Calculated properties

Crystal; System; Method; Remark; Bader charge of the molecule [e]; Bond length in the molecule [Å]; Largest displacement of an atom of the glass [Å]; Strain energy of the glass [eV]; Strain energy that stays once the gas is removed [eV]
amorphous Zr2Al2O7; one N2 molecule, at one cell's lowest site, centred 2.17 Å from the nearest atom of the undisturbed glass, closest contact N to Zr 2.47 Å, at rest; r2SCAN+rVV10; "a learned potential made the glass; bonds of the glass change; for the intact gas, which may also react with the glass"; -0.12; 1.117; 1.32; 0.68; 0.12